Computed values

## ZrC (P63mc), started as P63mc (form 2)
PBE results
remark: doubtful: it includes the strain energy of another functional's geometry
relative energy E_rel vs. the P63mc (form 1) polymorph: 8.71 meV atom⁻¹

## 3C-CSi (F-43m, No. 216)
PBE+D3(BJ) results
relative energy E_rel vs. the P63mc (form 1) polymorph: 0.28 meV atom⁻¹

## wurtzite ZnS (P63mc), started as wurtzite
MACE-MPA-0 (machine-learned potential) results
relative energy E_rel vs. the P63mc (form 1) polymorph: 4.57 meV atom⁻¹